First-principles data

Crystal; Symmetry; System; Functional; Remark; Result
AlAu; P-6m2; -; DFT-r2SCAN; -; electronic density of states near the Fermi level (within about 0.4 eV) 0.260 states/eV per atom
MoFr2OCl5 (100); I4mm; 14.5 Å slab; DFT-r2SCAN; -; ionization potential (IP) 5.88 eV
Sn2Al3CoZr3 (10-10); P-62m; 6.0 Å slab; DFT-PBEsol; -; maximum local spin moment 0.000 μ_B
Sc5Ge2Te2; Cmce; neutral vacant Sc site (14-fold site), 36 atoms per supercell; DFT-PBEsol; -; electronic density of states near the Fermi level (within about 0.4 eV) 0.765 states/eV per atom
ordered CdS0.4Te0.6 (100); Imm2; 6.6 Å slab; DFT-HSE06; -; surface formation energy 0.28 J/m²
CuIrBa2; R3m; -; TASK; -; electronic density of states near the Fermi level (within about 0.4 eV) 0.564 states/eV per atom
Pd4Pt3CuFe; Fmm2; -; DFT-r2SCAN; -; average distance between Cu and its 12 nearest neighbours 2.710 Å
Ni3Y2B6 (010); Cmmm; 8.6 Å slab; DFT-r2SCAN; -; electron work function 3.28 eV
SnHgS2; R-3m; -; DFT-HSE06; -; atomic volume 28.3 Å³ per atom
Zr5Sn3S; P63/mcm; neutral Zr vacancy (8-fold site), 36-atom cell, from the pure elements; OFR2; doubtful: it includes the strain energy of another functional's geometry; E_form 2.71 eV
AlMo14W; P4/mmm; -; v2-sregTM; -; electronic density of states near the Fermi level (within about 0.4 eV) 0.581 states/eV per atom
AuUCsTe3 (110); Cmcm; 12.5 Å slab; DFT-PBEsol; -; magnetization M 0.33 μ_B/atom